Computed values

Formula & Space group & Case & Theory & Remark & Result \\
\hline
YScGa$_2$N$_4$ & C2/m & - & GGA-PBEsol & without LO-TO splitting & top zone-centre optical mode 629 cm^-1 \\
Rb$_2$TeS$_2$ & Cmc2$_1$ & - & HSE & - & volume per atom 33.6 Å^3/atom \\
Mg$_2$TaN$_3$ & C2/c & - & mTASK & - & computed direct band gap 3.250 eV \\
Ta2W3C2N3 & P3m1 & - & r²SCAN+SOC & - & volume per atom 10.5 Å^3/atom \\
Hf$_3$NiIr$_2$Cu$_3$Al$_3$ & Imm2 & - & MACE-MPA-0 (machine-learned potential) & - & volume per atom 15.1 Å^3/atom \\
Au$_2$In & Fd$\bar{3}$m & - & GGA-PBEsol & without LO-TO splitting & top zone-centre optical mode 214 cm^-1 \\
Ag2ScPd2 & C2/m & - & LDA & - & computed band gap 0.00 eV \\
LuNbSi & P4/nmm & fixed YNbSi cell & GGA-PBEsol & - & wavenumber of the lowest-lying optical phonon at the Brillouin zone centre (negative if imaginary) 88.65 cm^-1 \\
PdSe2F & C2221 & +2% uniaxial strain along [100] & GGA-PBEsol & - & volume per atom 18.6 Å^3/atom \\
ordered GaP$_{0.8}$Sb$_{0.2}$ & Imm2 & +1% biaxial strain parallel to (100) & r²SCAN & - & volume per atom 22.1 Å^3/atom \\
Nb$_4$VCrC$_2$N$_4$ & Cm & - & GGA-PBEsol & - & volume per atom 10.0 Å^3/atom \\
SrPdFeGe$_2$ & F222 & - & HSE & doubtful: the cell isn't fully relaxed & electronic density of states near the Fermi level (within about 0.4 eV) 0.328 states/eV per atom; electron spin polarization in an energy window around E$_F$ 8.36 %; maximum local spin moment 3.356 Bohr magnetons \\